{"compound": "InSiTe3", "space_group": "P-31m, #162", "system": "Bi-for-Si substitution (Bi_{Si}), 25% Bi", "method": "mTASK", "remark": "doubtful", "net spin moment of the cell [μB]": 1, "largest spin moment on one atom [μB]": 0.216}
{"compound": "Fe2NbO9Sr3", "space_group": "P-3m1, #164", "system": "neutral vacancy on the Sr sublattice (V_{Sr}) (site 2 of 2), 45-atom cell", "method": "N12-SX", "net spin moment of the cell [μB]": 25, "largest spin moment on one atom [μB]": 3.805}
{"compound": "Al2BP2As", "space_group": "P3m1", "system": "neutral As vacancy, 54-atom cell", "method": "HSE", "net spin moment of the cell [μB]": 1, "largest spin moment on one atom [μB]": 0.148}
{"compound": "PuO2", "space_group": "Fm-3m", "system": "neutral Li interstitial, 24-atom cell", "method": "GGA-PBEsol", "net spin moment of the cell [μB]": 33, "largest spin moment on one atom [μB]": 3.874}
{"compound": "Cd6Se5Te", "space_group": "Pm, #6", "system": "As-for-Se substitution (As_{Se}) (site 3 of 5), 1 in 10", "method": "TASK", "remark": "doubtful", "net spin moment of the cell [μB]": 0.333, "largest spin moment on one atom [μB]": 0.082}
{"compound": "Mg2Al2Se5", "space_group": "P-3m1", "system": "Zn substituting for Al, 1 in 8", "method": "r2SCAN+D3(BJ)", "remark": "doubtful: the moment doesn't fit the electron count, so bands are partly filled on this k-mesh", "net spin moment of the cell [μB]": 0.559, "largest spin moment on one atom [μB]": 0.102}
{"compound": "Bi2ErIO4", "space_group": "P4/mmm, #123", "system": "neutral I antisite on the Bi site (I_{Bi}), 32-atom cell", "method": "GGA-PBEsol", "net spin moment of the cell [μB]": 12, "largest spin moment on one atom [μB]": 2.845}
{"compound": "Br2CoO3Sb2", "system": "Cl-for-O substitution (Cl_{O}) (site 2 of 2) in a sheet, 1 in 12", "method": "GGA-PBEsol", "remark": "not the ground state", "net spin moment of the cell [μB]": 11, "largest spin moment on one atom [μB]": 2.330}
{"compound": "Li6CuB4O10", "space_group": "P1", "system": "neutral Li vacancy (site 2 of 6), 42-atom cell", "method": "AM05", "net spin moment of the cell [μB]": 1, "largest spin moment on one atom [μB]": 0.520}
{"compound": "SrFeO6I", "space_group": "P312", "system": "neutral O vacancy, 27-atom cell", "method": "mTASK", "remark": "not the ground state", "net spin moment of the cell [μB]": 15, "largest spin moment on one atom [μB]": 4.281}
{"compound": "Br3PbTl", "space_group": "Cmcm, #63", "system": "S-for-Br substitution (S_{Br}) (2-fold site), 1 in 18", "method": "r²SCAN", "net spin moment of the cell [μB]": 1, "largest spin moment on one atom [μB]": 0.291}
{"compound": "Al2Ga3N4P", "space_group": "Cm, #8", "system": "Mg-for-Al substitution (Mg_{Al}) (site 1 of 2), 1 in 6", "method": "r²SCAN", "remark": "doubtful", "net spin moment of the cell [μB]": 0.333, "largest spin moment on one atom [μB]": 0.067}
{"compound": "O8SiSn6", "space_group": "F-43m, #216", "system": "Bi-for-Sn substitution (Bi_{Sn}), 8.33% Bi", "method": "GGA-PBEsol", "remark": "doubtful: the moment doesn't fit the electron count, so bands are partly filled on this k-mesh", "net spin moment of the cell [μB]": 0.556, "largest spin moment on one atom [μB]": 0.054}
{"compound": "Se5TeZn6", "space_group": "P3m1, #156", "system": "Cl-for-Se substitution (Cl_{Se}) (site 1 of 5), 20% Cl", "method": "rSCAN", "remark": "doubtful", "net spin moment of the cell [μB]": 0.412, "largest spin moment on one atom [μB]": 0.135}
{"compound": "Ca2Cr2O5", "space_group": "Cm", "system": "Co substituting for Cr (4-fold site), 1 in 8", "method": "r²SCAN", "remark": "not the ground state", "net spin moment of the cell [μB]": 23, "largest spin moment on one atom [μB]": 2.505}
{"compound": "B2CuO5Ra", "space_group": "C2, #5", "system": "Au-for-Cu substitution (Au_{Cu}), 1 in 6", "method": "GGA-PBEsol", "remark": "doubtful: the cell isn't fully relaxed", "net spin moment of the cell [μB]": 6, "largest spin moment on one atom [μB]": 0.597}